{"formula": "MgZnO2", "sg": "P3m1", "case": "+2% biaxial strain in the (0001) plane, other dimensions held", "xc": "PBEsol+D3", "remark": "without LO-TO splitting", "highest phonon wavenumber at q = 0 (without LO–TO splitting) [cm-1]": 525}
{"formula": "rhombohedral Ga1 O3 Y1", "sg": "No. 167", "xc": "SevenNet-0 (machine-learned potential)", "remark": "without LO-TO splitting", "highest phonon wavenumber at q = 0 (without LO–TO splitting) [cm-1]": 660}